DFT results

* Nb diffusion along the Σ17 (530)[001] symmetric tilt grain boundary in bcc Mo: DFT (PBEsol) (remark: the same calculation in r2SCAN missed its lab check) segregation energy from the energetically most favorable site in bulk molybdenum (negative if exothermic) -0.17 eV